- Ge1 La1 (Cmcm, #63): r²SCAN mean linear thermal expansion at 300 K 13.9 ppm/K, fully quasi harmonic thermal expansion at 300 K 18.6 ppm/K, electrons part of thermal expansion 0.1 ppm/K, mean Gruneisen parameter at 300 K 1.72, thermal pressure at 300 K 2.6 MPa/K, zero point swelling 0.34 % of volume